DFT results

Crystal & Case & Functional & Remark & Log10 of the equilibrium fractional coverage by the intact molecule, ignoring reactions (250 °C) \\
\hline
amorphous Si3N4 with 4.3 NH2 and 4.3 NH per nm² & tetrakis(dimethylamido)hafnium adsorbed on a full inhibitor layer of 2,2,6,6-tetramethyl-3,5-heptanedione (enol) (bound by Hthd + NH2* → C11H19O2* + NH3; 1.7 per nm²), less one molecule per cell,, 1.16 nm² cell, gas at 10 Pa & transition-state theory on HSE06-D3(BJ)//r2SCAN+rVV10 & not checked against measurements; one patch of a glass that a learned potential made; the reference layer relaxed to a lower form; the slab has a lower form; with estimated vibrations & -5.2 \\
clean (0001) facet of Ru & (cyclopentadienyl)tris(dimethylamido)hafnium adsorbed on a full inhibitor layer of hexanethiol (bound by HexSH → C6H13S* + ½ H2; 5.7 per nm²), less one molecule per cell,, 1.57 nm² cell, gas at 10 Pa & transition-state theory on rev-vdW-DF2//r2SCAN+rVV10 & not checked against measurements; with estimated vibrations & -9.9 \\
methylated amorphous SiO2 as a model for SiOCH, with 2.8 Si–CH3 nm⁻² and 1.4 OH nm⁻² & TiBr4 adsorbed, 1.45 nm² cell, gas at 10 Pa & transition-state theory on optB88-vdW//r2SCAN+rVV10 & not checked against measurements; one patch of a glass that a learned potential made; the slab may have a lower form & -8.2 \\
clean (110) facet of W & (cyclopentadienyl)tris(dimethylamido)hafnium adsorbed on a full inhibitor layer of isopropanol (bound by iPrOH → C3H7O* + ½ H2; 4.0 per nm²), 1.48 nm² cell, gas at 10 Pa & transition-state theory on optB88-vdW//r2SCAN+rVV10 & not checked against measurements; with estimated vibrations & -6.9 \\